r²SCAN run on Zr2AlC (R-3m) finished: mean interband ε″ (800–2500 nm) = 23
r²SCAN run on PrCuIn (#189) finished: mean interband ε″ (800–2500 nm) = 34
r²SCAN run on Ca2Cu3Ge5 (Ibam) finished: mean interband ε″ (800–2500 nm) = 32
r²SCAN run on Y2Pd4Ga3 (#64) finished: mean interband ε″ (800–2500 nm) = 40
r²SCAN run on TiGa6 (#194) finished: mean interband ε″ (800–2500 nm) = 48
r²SCAN run on BaIr4Ge6 (#42) finished: mean interband ε″ (800–2500 nm) = 9.7
r2SCAN+rVV10 run on ordered Hf0.5Zr0.5Bi2 (#97) finished: mean interband ε″ (800–2500 nm) = 36
r²SCAN run on SrCo4Al8 (#139) finished: mean interband ε″ (800–2500 nm) = 37
r²SCAN run on ordered PdSn0.25Si0.75 (#6) finished: mean interband ε″ (800–2500 nm) = 22
r²SCAN run on Mg3Hf2In3 (#47) finished: mean interband ε″ (800–2500 nm) = 21
r²SCAN run on Sr2AgAu6Ga (#12) finished: mean interband ε″ (800–2500 nm) = 33
r²SCAN run on MgPt2Cu (Cmmm) finished: mean interband ε″ (800–2500 nm) = 24